Simulation summary

olivine-type BeAl2O4 (100) covered by Pt (001) | r2SCAN+rVV10 | equilibrium interfacial distance d0: 1.76 angstrom
Fm-3m NiSi2(110) on Pnna BiTaO4(010) | r2SCAN+rVV10 with HSE06 band edges (remark: this method failed a lab check: a barrier's change between two metals on one substrate) | n-type SBH: 2.82 eV | p-type SBH: 1.39 eV
amorphous P2Si2O9 on 4H-SiC | r2SCAN with hybrid band edges (remark: a learned potential made the glass; this method failed a lab check: barrier for electrons) | conduction band offset ΔEc (positive if lower in 4H-SiC): 4.145 eV
P213 PdGa(111) on P-3m1 CaZn2P2(0001) | r2SCAN+rVV10 | shortest nearest-neighbor distance across the interface: 2.44 angstrom | dipole-induced potential shift at the interface: 0.31 eV